## gas-phase dissociative ionization e⁻ + SnMe(OMe) → Sn(OMe) + CH3⁺ + 2 e⁻
B2GP-PLYP-D3(BJ)//ωB97X-D3(BJ) results
remark: not checked against measurements
thermochemical threshold at 0 K: 12.21 eV

## bare (100)-oriented silicon surface with asymmetric dimers in a primitive (2×2) pattern, C atom (in C6H15O3Si; bonded to 3 H and C; one of 3 alike) of reacted Si(OEt)4 (split into C6H15O3Si (on Si) and C2H5O (on Si)), surface coverage 0.85 nm⁻²
r2SCAN ΔSCF on r2SCAN+rVV10 geometries results
remark: not checked against measurements; other products may be lower
core-level C 1s binding-energy shift (relative to C bonded to 3 H and C in gaseous Si(OEt)4): -0.21 eV
initial-state part of the C 1s shift (relative to C bonded to 3 H and C in gaseous Si(OEt)4): 1.50 eV
final-state (screening) part of the C 1s shift (relative to C bonded to 3 H and C in gaseous Si(OEt)4): -1.71 eV

## adsorbed Ti(C6H6)2 on the Si-terminated (111) surface of C54-phase TiSi2 at a preadsorbed Si coverage of 17.6 atoms nm⁻², lateral cell area: 1.82 nm²
r2SCAN+rVV10//rev-vdW-DF2 results
remark: the same calculation in rev-vdW-DF2 missed its lab check on clean surfaces; the layer is metastable
E_ads (negative if bound): -1.58 eV
coverage-induced change in adsorption energy from the clean surface (positive if weaker): -0.42 eV

## RuOF2* dissociation to RuOF* + F* at the (0001) surface of ruthenium
harmonic transition-state theory on r2SCAN+rVV10//rev-vdW-DF2 results
remark: the same calculation in rev-vdW-DF2 missed its lab check on barriers; may be bound too weakly, as this method favours another spin
log10 k_fwd (s⁻¹) at 200 °C: 10.1
log10 k_fwd (s⁻¹) at 300 °C: 10.6
log10 k_fwd (s⁻¹) at 400 °C: 11.0
log10(k_rev/s⁻¹) at 300 °C, per site at unit coverages: 8.5
log10 of the reactive sticking coefficient at 300 °C: 0.0

## Al in place of Hf paired with a vacancy of O at the 180° domain wall on (010) in polar orthorhombic (Pca21) Hf0.5Zr0.5O2, with the tetragonal pattern kept and the polar layers in register, cations ordered in planes that alternate along c, charge +1, defect at (0, 0, 0) and (0.25, -0.25, -0.25) of the non-polar parent's cell, 3-fold O site, one defect per 53 Å² of wall, wall moving with oxygen staying in its cation tetrahedron
LDA on r2SCAN+rVV10 geometries results
remark: not checked against measurements
DW migration barrier, defect-free, same wall area: 0.080 eV

## Si2Cl6 adsorbed on bare bixbyite In2O3(111), coverage 0.56 per nm², reacted: split into SiOCl3 (with O from the surface, unbound), Cl (on In) and SiCl2 (on O), 1 Si-Si and 1 Si-Cl bonds opened
r2SCAN+rVV10 results
remark: not checked against measurements; electrons probably enter the slab's conduction band, so it's sensitive to the cell and method; other products may be lower
ΔE_ads, reactive, from the gas phase (exothermic < 0): -5.03 eV

## a-TiO2 slab with 4.1 surface OH per nm², tetrakis(dimethylamido)hafnium adsorbed on a full inhibitor layer of aniline (bound by aniline + OH* → C6H6N* + H2O; 2.7 per nm²), less one molecule per cell,, slab cell with a surface area of 1.46 nm²
HSE06-D3(BJ)//r2SCAN+rVV10 results
remark: not checked against measurements; one patch of a glass that a learned potential made
molecular adsorption energy, E(surface + molecule) − E(surface) − E(molecule): -2.29 eV

## gas-phase dissociation CHF2OCH3⁻ (in loosely held pieces) → CHF2O + CH3⁻, parent molecule: difluoromethyl methyl ether
ωB97M-V//ωB97X-D3(BJ) results
remark: not checked against measurements; the ion is at best metastable
fragmentation energy at 0 K: 3.78 eV

## α-cristobalite SiO2(101) with 4.9 single silanols per nm², O atom (in C9H21HfO3; bonded to C and Hf; accepting an H bond from O; one of 3 alike) of the adsorbed product of the step O-H* + Hf(OiPr)4 → O-Hf(OiPr)3* + iPrOH, coverage 0.61 per nm²
PBEsol ΔSCF on r2SCAN+rVV10 geometries results
remark: its lab check passed, but had no case like this; the product may have lower forms
O 1s core-level binding energy (CLBE, from the surface's pre-adsorption vacuum level, aligned to one measured peak): 536.77 eV
binding energy offset of the oxygen 1s photoemission peak from the substrate's own peak: -1.17 eV

## antipolar orthorhombic (Pbca) ZrO2 with Si on 6.25% of the cation sites, clamped to the polar phase's (001) plane at -2% biaxial strain, in its own lowest orientation, one quasi-random Zr30Si2O64 cell
r2SCAN+rVV10 results
remark: not checked against measurements
minimum pseudocubic lattice parameter: 4.948 Å
pseudocubic lattice parameter bpc, with apc ≤ bpc ≤ cpc: 5.113 Å
maximum pseudocubic lattice parameter: 5.200 Å

## the reaction SiH2N(C(CH3)(NCH3))(CH3)* → SiHN(C(CH3)(NCH3))(CH3)* + H* on Si-terminated IrSi(011) (axes b < a < c)
rev-vdW-DF2 results
remark: the saddle has no imaginary mode on a rigid slab; the barrier may be too low, as DFT didn't follow the whole path
Si-H separation at the saddle point for the dissociating bond: 2.29 Å
q_ads(TS), net Bader charge: 0.51 e
zero-point vibrational energy correction to the forward reaction barrier: -0.05 eV

## reduced-density amorphous InGaZnO4 (ρ = 5.24 g cm⁻³), O atom (bonded to 1 Ga and 2 Zn; 3.13 Å from the defect) at interstitial H (charge -1; as H on metal; nearest metals Zn at 1.6 Å, Zn at 1.8 Å, Zn at 3.3 Å, Ga at 3.4 Å and Ga at 3.7 Å)
r²SCAN results
remark: such values missed their lab check; a learned potential made the glass; usually not the lowest form at this charge
oxygen-17 quadrupolar coupling C_Q: 4.71 MHz
EFG asymmetry parameter η: 0.21

## HfO2 on Si(001), mean line of the regular Hf atoms inside the amorphous HfO2 in a stack
HSE06 ΔSCF results
remark: one small model of the interface
difference of the Hf 4f binding energy from that of gaseous HfF4 (the solid's counted from the valence band maximum of Si, and the gas's from the vacuum level): -9.03 eV

## aqueous half-reaction [Ce(H2PO4)(H2O)8]³⁺ + e⁻ ⇌ [Ce(H2PO4)(H2O)7]²⁺ + H2O, ligand, in any protonation state: phosphate
ωB97M-V/SMD//B3LYP-D4 with no outer waters and a literature proton hydration energy results
remark: this method missed its lab check; the method's mean absolute error on like measurements is 0.49 V
standard reduction potential vs. SHE: 2.53 V

## BN (space group F-43m), interstitial O
DD-RSH-CAM results
remark: a lower state may be missing; this method missed its lab check
highest stable charge state: 1 e
lower limit of the stable charge states: -2 e

## amorphous In-Ga oxide (In:Ga = 3:1), In atom (bonded to 6 O; 3.43 Å from the defect) at an O vacancy holding two H (charge +2; as one H on metal and a hydroxyl; the missing O was bonded to 3 In; nearest metals In at 1.8 Å, In at 2.2 Å, In at 2.3 Å, In at 3.7 Å and In at 3.7 Å)
HSE06 on r2SCAN geometries results
remark: such values missed their lab check, which had only other elements; a learned potential made the glass
QCC C_Q for In-115: 183 MHz

## amorphous indium gallium zinc oxide with an atomic ratio of In:Ga:Zn = 1:3:6, O atom (bonded to 1 Ga and 3 Zn; 2.96 Å from the defect) at an O vacancy holding one H (charge -1; as H on metal; the missing O was bonded to 1 In, 1 Ga and 1 Zn; nearest metals Ga at 2.1 Å, Zn at 2.3 Å, Zn at 3.1 Å, In at 3.4 Å and Zn at 3.5 Å)
HSE06 on r2SCAN geometries results
remark: such values missed their lab check; a learned potential made the glass; it may ionize in a larger cell; metals trap two of the electrons, and in HSE06 such forms are almost never as stable as charge +1
oxygen-17 quadrupolar coupling C_Q: -1.59 MHz

## tetragonal (P42/nmc) phase of Hf0.5Zr0.5O2 doped with La on 18.8% of cation sites, with 4.69% of the O sites vacant for charge compensation, relaxed lattice parameters and positions (zero stress), one Hf13Zr13La6O61 SQS, no configurational averaging
r2SCAN+rVV10 results
remark: this method missed its lab check; the tetragonal cell is distorted, and is tetragonal only on average; nearer to cubic than to tetragonal
mean static relative permittivity at constant strain: 29.7
smallest eigenvalue of the static εr tensor at zero strain change: 24.2
intermediate principal static κ at fixed strain: 32.2
largest principal static dielectric constant at fixed strain: 32.8

## Fe (space group Im-3m), cleavage along the (100) plane, cleaved between atomic layers spaced 1.39 Å apart
GGA-PBEsol results
remark: not checked against measurements
ideal work of separation to form two surfaces relaxed with (1×1) periodicity: 6.19 J/m^2
rigid decohesion energy (sum over both surfaces, no relaxation): 6.21 J/m^2
theoretical cohesive strength for rigid-block separation: 41.1 GPa
critical opening δc at peak cohesive stress: 0.6 Å
unrelaxed cleavage energy per broken bond: 0.50 eV

## Au_Ni in a-Ni50Zr50, averaged over the different sites
RPBE on r2SCAN geometries results
remark: the same calculation in r2SCAN missed its lab check; a learned potential made the glass; only 1 site gave a value; sites were chosen for an easy hop of the host's atom
vacancy-assisted diffusion activation energy measured from the Ni self-diffusion value (difference of migration barriers, less the binding to the vacancy): -0.08 eV

## gaseous Sb(CF3)3, name: tris(trifluoromethyl)antimony
ωB97M-V//ωB97X-D3(BJ) results
proportion of Sb 5p character in the vertically ionised molecular orbital: 55 %
proportion of F 2p character in the vertically ionised molecular orbital: 17 %
proportion of Sb 5s character in the vertically ionised molecular orbital: 14 %
proportion of C 2p character in the vertically ionised molecular orbital: 8 %
√⟨r²⟩ of the orbital emptied upon vertical ionization: 1.9 Å

## P-doped silica glass (PSG, atomic P/Si = 1/8, Si32P4O74 supercell), reaction P=O + H2O → P(OH)-OH of one molecule with one P=O bond, at one 1.45 Å bond picked as typical, with the attacked P bonded to O at 1.45, O at 1.57, O at 1.57 and O at 1.58 Å, and the double bond's O to 1 P, with the molecule beside it, before it reacts
r2SCAN+rVV10 results
remark: the glass is a bond-switching model
attacked-P Bader charge: 3.77 e
AIM charge on the O of the double bond: -1.48 e
Bader charge q of the O from the incoming molecule: -1.28 e
partial charge (Bader) on the transferred H: 0.64 e

## 4H-SiC, Ta_i, 4H polytype, charge 0, spin 1/2, about C3v symmetry, nucleus: C with 4 Si at 1.87 to 1.89 Å, 5.03 Å from the atom with the most spin, mean of 3 alike
r2SCAN on HSE06 geometries results
remark: in a test radical the isotropic part was over 25% off the all-electron value
isotropic HFCC for ¹³C: 12.4 MHz
dipolar ¹³C hyperfine coupling constant T (A∥ = a_iso + 2T): 0.58 MHz

## amorphous indium gallium zinc oxide with an atomic ratio of In:Ga:Zn = 2:1:1, In atom (with a share of the trapped electrons; neighbours O at 2.14, 2.18, 2.18 and 2.35 Å; nearest metal In at 2.80 Å; 4.04 Å from the defect) at interstitial H (charge -1; as a hydroxyl; nearest metals In at 2.6 Å, In at 2.7 Å, Zn at 2.8 Å, Ga at 2.8 Å and Zn at 3.2 Å)
LAK on r2SCAN geometries results
remark: such values missed their lab check, which had only other elements; a learned potential made the glass; it may ionize in a larger cell; metals trap two of the electrons, and in HSE06 such forms are almost never as stable as charge +1
QCC C_Q for In-115: -222 MHz
EFG asymmetry parameter η: 0.72

## wet-etch step in which H3PO4 in water breaks the In-N bond of the InN cluster model In(OH)2(H2O)-NHIn(OH)2(H2O), with 3 extra explicit water molecules and 1 M etchant, route where the new group first attaches to the metal
PBE0-D3(BJ)/SMD//B3LYP-D4 results
remark: this method missed its lab check; includes the metal's uptake of water; the metal may hold too few waters; forms with a further bridge, which can be much lower, were left out
Gibbs energy change ΔG for forming the prereaction complex from the separated reactants at 25 °C: -77.6 kJ/mol
Gibbs energy of activation Δ‡G for TS1 measured from the isolated reactants (formation of the In-O bond, 25 °C): -47.3 kJ/mol
ΔG(INT1) at 25 °C relative to separated reactants (scissile bond intact, incoming non-water ligand coordinated to the metal): -90.5 kJ/mol
free energy of the second transition state (formation of the In–O bond) relative to the isolated reactants at 25 °C: -64.4 kJ/mol
ΔG of the second intermediate vs. separated reactants (bond intact, new ligand other than H2O on the metal, 25 °C): -83.1 kJ/mol
G(TS3, In-N breaking + H transfer) − G(separated reactants) at 25 °C: -17.9 kJ/mol

## AlN (wurtzite), Mg content 16.7% and Zr content 16.7% of cation sites, (0001) film, biaxial strain ε = +3%, one Al32Mg8Zr8N48 quasirandom cell, no domain walls
GGA-PBEsol results
remark: not checked against measurements
piezoelectric modulus e33: 3.70 C/m2
piezoelectric modulus e31: -0.67 C/m2
piezoelectric modulus e15: -0.12 C/m2
e31,f: -3.97 C/m2

## the reaction Al(CH3CH(CH2)CH3)I* → AlI* + CH3CH(CH2)CH3* on Al-terminated θ-CuAl2(001)
harmonic transition-state theory on r2SCAN+rVV10//rev-vdW-DF2 results
remark: the same calculation in rev-vdW-DF2 missed its lab check on barriers
log10 k_fwd (s⁻¹) at 200 °C: 5.4
log10 k_fwd (s⁻¹) at 300 °C: 6.7
log10 k_fwd (s⁻¹) at 400 °C: 7.5
log10(k_rev/s⁻¹) at 300 °C, per site at unit coverages: 9.3

## silicon dangling bond with three carbon back bonds near the interface between SiO2 and the polar surfaces of 4H-SiC, 0.8 Å into the 4H-SiC from interface 1, the Si face, (0001), of 4H-SiC against SiO2, total charge 0, reaction: Si• + HF → Si-F + H
r2SCAN+rVV10 results
remark: one path at one site in one model; the released atom ends up bonded, not free; more than one step, with one saddle converged; not checked against measurements
forward activation energy: 1.13 eV
energy of the transition state relative to the final state: 2.91 eV

## aqueous cleavage of the Ti-N bond of Ti(NH2)3-NHTi(NH2)3 (a cluster model of a nitrogen-rich nitride of Ti) by F⁻, with 3 extra explicit water molecules and 1 M etchant, route where the new group first attaches to the metal
ωB97M-V/SMD//B3LYP-D4 results
remark: this method missed its lab check; the change with temperature is unreliable; rough, as its top isn't a saddle; the metal has fewer neighbors than in many solids, so may react far more easily than its film; the metal may hold too few waters; ωB97M-V's barriers on metals are below measured ones; forms with a further bridge, which can be much lower, were left out
Δ‡G at 80 °C (greatest increase from the reactants or any preceding local minimum): 38.5 kJ/mol
log10 of the Eyring rate constant per bond (s⁻¹) at 80 °C and 1 M etchant: 7.2

## (0001)-oriented β-Si3N4 with surface concentrations of 6.0 × 10¹⁴ NH2/cm² and 6.0 × 10¹⁴ NH/cm², N atom (in C2H9N2Si; bonded to 2 H and Si) of the adsorbed product of the step N-SiH(NMe2)2* + NH3 → N-SiH(NH2)(NMe2)* + HNMe2 (earlier: SiH(NMe2)3 binds at N-H and loses NMe2 as HNMe2), surface coverage 0.67 nm⁻²
r2SCAN ΔSCF on r2SCAN+rVV10 geometries results
remark: its lab check passed, but had no case like this; the product may have lower forms
N 1s core-level binding energy (CLBE, from the surface's pre-adsorption vacuum level, aligned to one measured peak): 402.74 eV
binding energy offset of the nitrogen 1s photoemission peak from the substrate's own peak: 2.32 eV
initial-state N 1s chemical shift referenced to the substrate signal: 1.01 eV
final-state term of ΔEB(N 1s) relative to the substrate peak: 1.31 eV

## amorphous indium gallium zinc oxide with an atomic ratio of In:Ga:Zn = 1:2:1, O atom (bonded to 2 Ga and 1 Zn; 3.30 Å from the defect) at interstitial H (charge +1; as a hydroxyl; nearest metals Ga at 2.3 Å, Zn at 2.4 Å, Ga at 2.5 Å, Zn at 2.7 Å and Ga at 2.9 Å)
LAK on r2SCAN geometries results
remark: such values missed their lab check; a learned potential made the glass
oxygen-17 quadrupolar coupling C_Q: 5.18 MHz

## a single Ru adatom on W(110) under 1.5% of biaxial tension
transition-state theory on RPBE with r2SCAN+rVV10's prefactor results
remark: not checked against measurements
Γ_hop per path in the easiest direction at 25 °C: 0.045 s⁻¹
Γ_hop per path in the easiest direction at 100 °C: 24 s⁻¹
Γ_hop per path in the easiest direction at 250 °C: 31000 s⁻¹
Γ_hop per path in the easiest direction at 400 °C: 1.6e+06 s⁻¹